- Co2IrTi3 (P4/mmm, tetragonal): DFT (r2SCAN) free-carrier plasma frequency 3.34 eV, v_F,rms 3.04 ×10⁵ m/s, ρ_0λ product 14.5 ×10⁻¹⁶ Ω m², min. plasma freq. 2.22 eV, largest intraband plasma frequency 3.78 eV, best-axis ρλ 11.4 ×10⁻¹⁶ Ω m²
- Al6MgRh5 (Immm, orthorhombic): DFT (r2SCAN) CIE L* 72, CIELAB red-green coordinate a* 4, CIELAB yellow-blue coordinate b* 10, chroma (C*_ab) 11
- SrMgAu (P-62m): DFT (r2SCAN) Fermi-level density of states g(E_F) in the presence of SOC 0.63 per eV per atom
- FNaNb6O15 (Amm2, orthorhombic): DFT (r2SCAN) electron effective mass 1.00 m0
- BaCa2Ga2Al3 (P63/mmc): DFT (r2SCAN) V/N 24.2 A^3/atom
- Y2ScRhGa3Ge2 (Amm2): DFT (r2SCAN) Ge-4p N(E_F) per eV per Ge atom 0.073
- C15H14O4 (P-1, triclinic): r2SCAN+rVV10 avg. Bader charge (C) 0.15 e, avg. Bader charge (H) 0.19 e, avg. Bader charge (O) -1.24 e
- LiNaPaS3 (P21/m, monoclinic): DFT (r2SCAN) computed smallest direct band-gap energy E_g,dir 0.64 eV, computed E_g (with SOC) 0.50 eV
- KF·4H2O (P21/c): r2SCAN+rVV10 electric field gradient (EFG) V_zz at potassium nuclei 0.86 ×10²¹ V/m², η of the EFG at K 0.65, abs(C_Q) for K 1.26 MHz, highest nuclear quadrupole resonance frequency of potassium 0.672 MHz, electric field gradient (EFG) V_zz at fluorine nuclei 0.42 ×10²¹ V/m², η of the EFG at F 0.89
- LaScY (P4/nmm, tetragonal): DFT (r2SCAN) magnetic moment per atom 0.00 Bohr magnetons per atom
- Mo2S2Sb (P21/m, monoclinic): DFT (r2SCAN) C46 8.2 GPa
- ZnN6O14 (Fdd2): r2SCAN+rVV10 a-axis electron effective mass 25 m0
- Ag4Y (I4/m, tetragonal): DFT (r2SCAN) 400–700 nm absorption cross section per volume of a sphere in water in the small-particle limit 20 μm²/μm³, 700–1350 nm absorption cross section per volume of a sphere in water in the small-particle limit 4.2 μm²/μm³
- BaFeSi4O10 (P4/nmm): r2SCAN+U shifted to the HSE06 gap direct optical absorption onset E_onset at 1 μm⁻¹ 4.80 eV, computed excess of the optical onset over the energy gap 0.74 eV, direct optical absorption onset E_onset at 10 μm⁻¹ 6.60 eV, direct optical absorption coefficient α at λ = 589 nm 0.00 per μm, η_max of an ideal 0.5 μm thick solar cell (direct transitions only) 0.0 %
- HgO6Pd3 (Cmmm, orthorhombic): DFT (r2SCAN) avg. Bader charge (Hg) 1.12 e, avg. Bader charge (Pd) 1.33 e, avg. Bader charge (O) -0.85 e
- Ga5HfZn2 (C2/m, monoclinic): DFT (r2SCAN) product of resistivity and electron mean free path along the least favourable axis 21.0 ×10⁻¹⁶ Ω m²